At the r2SCAN-D4//ωB97X-D3(BJ) (ωB97X-V for some structures) level, the product complex that precedes separation into WF<sub>5</sub> and SiF(OSiH<sub>3</sub>)<sub>3</sub> in the vapor-phase WF<sub>6</sub> + Si(OSiH<sub>3</sub>)<sub>3</sub> reaction (doublet; second reactant: a molecular model of an E′ centre, which is a threefold Si with an unpaired electron; surface modeled: silica) (remark: not checked against measurements; strong spin-orbit coupling is left out) shows an enthalpy change from the free reactants at 298 K of -233.6 kJ mol⁻¹. According to ωB97M-V//ωB97X-D3(BJ), the product complex of the gas-phase abstraction RhF6 + SiH3 → RhF5 + SiH3F (triplet) (remark: not checked against measurements) has an enthalpy change from the free reactants at 298 K of -568.2 kJ mol⁻¹. According to r2SCAN-D4//ωB97X-D3(BJ), the reactant complex of the gas-phase ligand exchange RhCp(CO)2 + Al(CH3)3 → Rh(CH3)(CO)2 + Al(CH3)2Cp (S = 0) (remark: not checked against measurements) has an enthalpy change from the free reactants at 298 K of -51.1 kJ mol⁻¹. According to PBE0-D3(BJ)//ωB97X-D3(BJ), the pre-reaction complex for the gas-phase abstraction reaction MoO<sub>2</sub>Br<sub>2</sub> + SiCl<sub>3</sub> → MoO<sub>2</sub>Br + SiBrCl<sub>3</sub> (spin doublet) (remark: not checked against measurements) has an enthalpy change from the free reactants at 298 K of -22.4 kJ mol⁻¹. At the PW6B95-D3(BJ)//ωB97X-D3(BJ) level, the reactant complex of the gas-phase ligand exchange RhCl(PF3)2 + SiH2Cl2 → RhH(PF3)2 + SiHCl3 (singlet) (remark: not checked against measurements) shows an enthalpy change from the free reactants at 298 K of -81.1 kJ mol⁻¹. According to r2SCAN-D4//ωB97X-D3(BJ), the precursor complex for the gas-phase MoCl<sub>5</sub> + SiH<sub>2</sub> → Mo(SiH<sub>2</sub>Cl)Cl<sub>4</sub> insertion (spin doublet) (remark: not checked against measurements) has an enthalpy change from the free reactants at 298 K of -144.6 kJ mol⁻¹. According to ωB97M-V//ωB97X-D3(BJ), the pre-reaction complex for the gas-phase abstraction reaction TaI<sub>5</sub> + SiCl<sub>3</sub> → TaI<sub>4</sub> + SiCl<sub>3</sub>I (spin doublet) (remark: not checked against measurements; strong spin-orbit coupling is left out) has an enthalpy change from the free reactants at 298 K of -13.2 kJ mol⁻¹. According to PW6B95-D3(BJ)//ωB97X-D3(BJ), an intermediate of the gas-phase ligand exchange AlF3 + BH3 → AlHF2 + BH2F (singlet, with both the old and the new bonds) (remark: not checked against measurements) has an enthalpy change from the free reactants at 298 K of -93.7 kJ mol⁻¹.